Computed values

With DFT-LDA, we obtain for a neutral Y vacancy in SrYAgSe3 (space group P21/m) (24-atom cell, from the pure elements) (remark: doubtful: it includes the strain energy of another functional's geometry) a formation energy E_f of 7.7 eV.
Calculations on a neutral zinc monovacancy (site 6 of 6) in Zn6S3Se2Te (space group P3m1) (36-atom supercell, elemental reference states) with HSE (remark: doubtful: it includes the strain energy of another functional's geometry) yield a formation energy E_f of 4.5 eV.
Calculations on a neutral aluminum-on-zirconium antisite defect (site 2 of 2) in Zr4AlC2Sb (space group P-6m2) (32-atom supercell, elemental reference states) with r²SCAN yield a formation energy E_f of 2.5 eV.
Calculations on a neutral copper-on-magnesium antisite defect (site 1 of 2) in Mg4Pt5Cu (space group P4/mmm) (40-atom supercell, elemental reference states) with r²SCAN yield a formation energy E_f of 1.5 eV.
Calculations on neutral hydrogen in an interstitial position in Ba2LaTi2O7 (space group I4/mmm) (24-atom supercell, elemental reference states) with MACE-MPA-0 (machine-learned potential) yield a formation energy E_f of 0.2 eV.
With r²SCAN, we obtain for a neutral silicon-on-technetium antisite defect in FeSi-type TcSi (technetium-rich, 32 atoms/cell) a formation energy E_f of 2.8 eV.
With MACE-MPA-0 (machine-learned potential), we obtain for a neutral aluminum monovacancy (next to 1 P and 3 Sb) in ordered AlP0.25As0.25Sb0.5 (space group R3m) (32-atom supercell, elemental reference states) a formation energy E_f of 1.7 eV.
With r²SCAN, we obtain for a neutral tellurium monovacancy in YAsTe (space group P4/nmm) (48-atom supercell, elemental reference states) a formation energy E_f of 1.1 eV.
With r²SCAN, we obtain for a neutral Cu vacancy in Ti5Cu2Al3 (space group P-1) (30-atom cell, from the pure elements) a formation energy E_f of 2.0 eV.
With rVV10, we obtain for a neutral tellurium self-interstitial in TeBr4 (space group P-1) (bromine-rich, 30 atoms/cell) a formation energy E_f of 4.3 eV.
Calculations on a neutral phosphorus monovacancy in Sc8P3Te3S (space group R-3m) (30-atom supercell, elemental reference states) with r²SCAN yield a formation energy E_f of 4.4 eV.
With HSE, we obtain for a neutral Rb vacancy in RbNa2Au3Bi2 (space group R-3m) (32-atom cell, from the pure elements) (remark: doubtful: it includes the strain energy of another functional's geometry) a formation energy E_f of 1.9 eV.
With HSE, we obtain for a neutral aluminum monovacancy (8-fold site) in Ru2CuAl3 (space group P4/nmm) (24-atom supercell, elemental reference states) (remark: doubtful: it includes the strain energy of another functional's geometry) a formation energy E_f of 2.6 eV.
With GGA-PBEsol, we obtain for a neutral silver monovacancy (site 1 of 3) in Ba2Ag4BiAs3 (space group P-4m2) (30-atom supercell, elemental reference states) a formation energy E_f of 0.8 eV.
With SevenNet-l3i5 (machine-learned potential), we obtain for a neutral lanthanum-on-silver antisite defect (6-fold site) in LaAg3Sb2 (space group P-3m1) (36-atom supercell, elemental reference states) a formation energy E_f of -2.5 eV.
With r²SCAN, we obtain for a neutral arsenic monovacancy (site 8 of 8) in ordered In0.125Ga0.875As (space group Pm) (32-atom supercell, elemental reference states) a formation energy E_f of 3.6 eV.